DFT results

[LDA] Rb2YScSe2S2 (space group P2/m): Rb2YScSe4–Rb2YScS4 mixing energy (P2/m endmembers as reference) = 5.085 meV atom⁻¹